| Crystal | Space group | System | Theory | Remark | Result |
|---|---|---|---|---|---|
| otherwise H-covered Si(001)-2×1 | - | reaction Si2H6(g) → SiH3* + SiH3* (dissociative adsorption; SiH3 goes to the Si atom and SiH3 to the Sn atom) at the two atoms of one dimer (bare Si and bare Sn), 2.36 nm² cell | transition-state theory on rev-vdW-DF2//r2SCAN+rVV10 | r2SCAN+rVV10 missed its lab check on barriers; one fragment hasn't reached its own site | log10[k(800 °C)/s⁻¹], starting from the adsorbed state 10.0; log10[k(1000 °C)/s⁻¹], starting from the adsorbed state 10.4 |
| ferroelectric LiTaO3 | R3c, no. 161 | substitutional P on the O site (P_O), with the pure elements as reservoirs | HSE | an unsure finite-size correction; not checked against measurements | defect formation energy with E_F halfway between the VBM and CBM 2.45 eV; energetically most favorable charge state, Fermi level halfway between VBM and CBM 7 e; E_f(q = +7, E_F = E_VBM) -16.76 eV |
| indium gallium oxide (amorphous, 1 In per 5 Ga) | - | H atom (neighbours Ga at 1.67 Å (which has 4 O), In at 2.08 Å (5 O); nearest O at 2.50 and 2.55 Å) at an O vacancy holding one H (charge -1; as H on metal; the missing O was bonded to 1 In and 3 Ga; nearest metals Ga at 1.5 Å, Ga at 2.1 Å, Ga at 2.1 Å, In at 2.3 Å and In at 3.5 Å) | HSE06 on r2SCAN geometries | such values missed their lab check, which had only other elements; a learned potential made the glass; metals trap two of the electrons, and in HSE06 such forms are almost never as stable as charge +1 | ²H quadrupolar coupling constant (C_Q) 0.077 MHz; η (EFG) 0.02 |
| amorphous SiO2 with 4.1 OH/nm² | - | reaction O-H* + Ru(cymene)(chd) → O-Ru(chd)(cymene·H)* (Ru(cymene)(chd) = (1,3-cyclohexadiene)(p-cymene)ruthenium) at a full inhibitor layer of acetic acid (bound by AcOH + OH* → C2H3O2* + H2O; 3.4 per nm²), 1.45 nm² cell | rev-vdW-DF2//r2SCAN+rVV10 | not checked against measurements; an unconfirmed saddle; one patch of a glass that a learned potential made; the slab has a lower form | transition-state energy relative to the separated reactants 2.13 eV; ΔE‡ (from the adsorbed state) 2.90 eV; TS energy on the inhibited surface relative to that on the uninhibited surface, each at its best site 1.87 eV |
| isolated Ge⁰–Re⁰ atom pair | - | lowest electronic state found, head-on collision, by centre-of-mass energy | scalar-relativistic MP2 | not checked against measurements; lacks spin-orbit coupling, which matters here; less sure, as one determinant describes the pair poorly | classical turning point at 10 eV 1.589 Å; classical turning point at 30 eV 1.388 Å |
| gas-phase silylation reaction SiCl(CH3)3 + Si2H6 → CH3SiCl(CH3)SiH3 + SiH3CH3 | - | - | transition-state theory with Eckart tunneling on CCSD(T)//ωB97X-D3(BJ) | not checked against measurements | decadic logarithm of the reaction rate constant in cm³ per molecule per second at 100 °C in the high-pressure limit -64.6; decadic logarithm of the reaction rate constant in cm³ per molecule per second at 200 °C in the high-pressure limit -54.2; decadic logarithm of the reaction rate constant in cm³ per molecule per second at 300 °C in the high-pressure limit -47.4; decadic logarithm of the reaction rate constant in cm³ per molecule per second at 400 °C in the high-pressure limit -42.6 |
| the gas-phase dissociation GeN → Ge + N | - | parent molecule: germanium mononitride | ωB97M-V//ωB97X-D3(BJ) | not checked against measurements; an atom's spin-orbit lowering may be too small | bond dissociation energy (BDE) at 0 K 3.46 eV |
| wurtzite Ga0.75Sc0.25N with 4.17% Lu on the cation sublattice | - | stress-free, one quasi-random Ga34Sc12Lu2N48 cell, uniform polarization reversal through the layered hexagonal structure | GGA-PBEsol | the same calculation in r2SCAN+rVV10 missed its lab check; real films switch at far lower fields | forward-switching intrinsic E_c, from the steepest gradient of the energy–polarization path 21.3 MV/cm; ideal coercive field from the steepest point of the switching energy profile, backward 21.2 MV/cm |
| Co_i in amorphous CaMgSi2O6 | - | charge +2, Fermi level at mid-gap, mean over cells' lowest sites | HSE06 on r2SCAN geometries | not checked against measurements; a learned potential made the glass | solution energy referenced to the isolated Co atom -3.69 eV |
| HfAg | P4/nmm | r2SCAN structure | LAK | - | average Fermi velocity 5.52 ×10⁵ m/s |
| complex formed between Ga(CH3)3 and OH prior to the gas-phase abstraction yielding Ga(CH2)(CH3)2 and H2O | - | doublet | PW6B95-D3(BJ)//ωB97X-D3(BJ) | not checked against measurements | H_rel (298 K, separated reactants as zero) -156.6 kJ mol⁻¹ |
| rock-salt MgO | - | substitutional As on the O site (As_O), charge -1, no free-carrier scattering, 1e20 defects/cm³, 300 K, relaxation-time approximation | r2SCAN + T-matrix and Boltzmann transport | this method missed its lab check on dopants that give free carriers; the defect's scattering is probably a little low | frequency up to which the spectral thermal conductivity integrates to 50% of κ_lat 5.3 THz; phonon mean free path at 50% cumulative thermal conductivity 31 nm |